Computed values

Task: estimate the rev-vdW-DF2//r²SCAN+rVV10 result for an inhibitor layer of 2,2,6,6-tetramethyl-3,5-heptanedione (enol) (bound by Hthd → C11H19O2* + ½ H2) on bare TiN(100) (1.78 nm² cell) (remark: r2SCAN+rVV10 missed its lab check on layers' densities and losses).
Answer: differential adsorption reaction energy per molecule, 0 → 0.6 molecules/nm² (negative = exothermic) -2.17 eV

Q: What does optB88-vdW//r²SCAN+rVV10 give for an inhibitor layer of p-toluidine (bound by toluidine + OH* → C7H8N* + H2O) on OH-terminated amorphous HfO₂ (6.7 OH nm⁻²) (1.19 nm² cell) (remark: r2SCAN+rVV10 missed its lab check on layers' densities and losses; one patch of a glass that a learned potential made)?
A: The differential adsorption reaction energy per molecule, 0 → 0.8 molecules/nm² (negative = exothermic) is 0.21 eV.

Q: What does optB88-vdW//r²SCAN+rVV10 give for an inhibitor layer of imidazole (bound by imidazole → C3H3N2* + ½ H2) on clean ruthenium (0001) surface (1.57 nm² cell) (remark: r2SCAN+rVV10 missed its lab check on layers' densities and losses; this form may be reached only by further steps)?
A: The differential adsorption reaction energy per molecule, 0 → 0.6 molecules/nm² (negative = exothermic) is -1.35 eV.